WC gives monoclinic Sn₄GePb₇ (space group Cm, #8) an E_form of 0.23 eV/atom. vdW-DF-cx predicts that orthorhombic ordered Hf₀.₅Ti₀.₅NbO₄ (space group C222, #21) has a largest atomic spin magnetic moment of 0.501 Bohr magnetons. SevenNet-0 (machine-learned potential) predicts that hexagonal Co₄GeAs (space group P6̄m2, #187) has a lowest zone-center optical phonon frequency (negative if imaginary) of -65.11 cm^-1. GGA-PBE predicts that NiAg2Al3 (space group P4/mmm) (+0.75% biaxial strain in the (001) plane) has a strain along the (001) plane normal of -1.468 %.